DFT results

monoclinic CdHgSe<sub>4</sub>Zn<sub>2</sub> in Pm, monoclinic by DFT (PBEsol) (remark: doubtful: the gap is so narrow that the bands may be inverted) -> CBM effective mass 0.03 m₀
triclinic HHgI in P1, triclinic by PBEsol+D3(BJ) -> CBM effective mass 0.36 m₀
triclinic Be<sub>4</sub>Cd<sub>2</sub>SSe<sub>5</sub> in P1, triclinic by DFT (PBEsol) -> CBM effective mass 0.22 m₀
monoclinic Cd<sub>3</sub>MgSSe<sub>3</sub> in Cm, monoclinic by HSE06 hybrid DFT -> CBM effective mass 0.15 m₀
triclinic Al<sub>3</sub>As<sub>2</sub>GaPSb in P1, triclinic by r2SCAN meta-GGA (remark: doubtful) -> CBM effective mass 0.23 m₀
monoclinic MoSe<sub>2</sub>Te<sub>2</sub>W in C2/m, monoclinic by TASK (remark: doubtful) -> CBM effective mass 0.58 m₀
tetragonal K<sub>3</sub>Li<sub>4</sub>RbTe<sub>4</sub> in I4mm, tetragonal by DFT (PBEsol) -> CBM effective mass 0.24 m₀
Li2Ba2ZrS5 in C2/m by HISS+SOC -> CBM effective mass 0.54 m₀
CdZn2S2Te in P3m1 by HSE06 hybrid DFT -> CBM effective mass 0.17 m₀
SbSe2 in C2/m by r²SCAN+D3(BJ) -> CBM effective mass 0.24 m₀
tetragonal Br<sub>2</sub>HK in I4/mcm, tetragonal by DFT (PBEsol) -> CBM effective mass 0.34 m₀
Cu4ZrSnS6 in Cm by r2SCAN meta-GGA (remark: doubtful: the gap is so narrow that the bands may be inverted) -> CBM effective mass 0.29 m₀
monoclinic F<sub>8</sub>LuSrY in C2, monoclinic by TASK -> CBM effective mass 2.95 m₀
MgCd3HgSeTe4 in P1 by DFT (PBEsol) -> CBM effective mass 0.06 m₀
rhombohedral TeZn in R-3m, rhombohedral by HISS (remark: doubtful) -> CBM effective mass 0.18 m₀; vs observed: TeZn (cubic (Td), F-43m): electron mass 0.12 m_e (single crystal)
monoclinic AuLiP<sub>2</sub> in C2/m, monoclinic by r2SCAN meta-GGA -> CBM effective mass 0.21 m₀
monoclinic Cu<sub>4</sub>K<sub>3</sub>NaS<sub>4</sub> in C2/m, monoclinic by r2SCAN meta-GGA -> CBM effective mass 0.19 m₀
CuSe2Cl in P21/c, sheet, 5 layers by rVV10 -> CBM effective mass 0.89 m₀
orthorhombic LaLuS<sub>3</sub> in Pnma, orthorhombic by DFT (PBEsol) -> CBM effective mass 0.99 m₀
Au4ZnHgGe2S8 in Pm by r2SCAN meta-GGA -> CBM effective mass 0.48 m₀
orthorhombic GeLu<sub>2</sub>O<sub>7</sub>Sn in Imma, orthorhombic by r2SCAN meta-GGA -> CBM effective mass 0.32 m₀
monoclinic BaO<sub>6</sub>Sr<sub>5</sub> in C2/m, monoclinic by r2SCAN meta-GGA (remark: doubtful) -> CBM effective mass 0.51 m₀
monoclinic Li<sub>2</sub>Rb<sub>2</sub>STe<sub>3</sub>Zn<sub>2</sub> in C2, monoclinic by DFT (PBEsol) (remark: doubtful: it relaxed to a cell whose proportions differ from the given one's by over 8%) -> CBM effective mass 0.19 m₀
cubic BeHg<sub>3</sub>S<sub>4</sub> in P-43m, cubic by r2SCAN meta-GGA -> CBM effective mass 0.11 m₀
Al2SiSe in I-42d by DFT-LDA -> CBM effective mass 0.35 m₀
tetragonal Cs<sub>2</sub>H<sub>4</sub>Ni in I4/mmm, tetragonal by r2SCAN meta-GGA -> CBM effective mass 0.56 m₀
hexagonal MoTe<sub>2</sub> in P-6m2, hexagonal, nanosheet, 3 monolayers by HISS+SOC -> CBM effective mass 0.38 m₀
rhombohedral Bi<sub>2</sub>S<sub>2</sub>Se in R-3m, rhombohedral by N12-SX -> CBM effective mass 0.21 m₀
Mg3ZnSe3Te in Pmm2 by DFT (PBEsol) -> CBM effective mass 0.16 m₀
rhombohedral Ca<sub>2</sub>Cl<sub>2</sub>S in R-3m, rhombohedral by r²SCAN+D4 -> CBM effective mass 0.83 m₀
rhombohedral C<sub>2</sub>MnO<sub>6</sub> in R-3, rhombohedral by PBEsol+SOC (remark: doubtful) -> CBM effective mass 1.51 m₀
Ga3Al2P3Sb2 in Imm2 by DFT (PBEsol) -> CBM effective mass 0.38 m₀